Formula; Case; Method; Remark; Quadrupole coupling C_Q of ¹⁷O [MHz]
reduced-density amorphous InGaZnO4 (ρ = 5.24 g cm⁻³); "O atom (bonded to 1 In and 2 Ga; 3.58 Å from the defect) at interstitial H (charge +1; as a hydroxyl; nearest metals In at 2.6 Å, Zn at 2.6 Å, Ga at 2.7 Å, In at 2.8 Å and Zn at 2.8 Å)"; HSE06 on r2SCAN geometries; "such values missed their lab check; a learned potential made the glass"; 4.60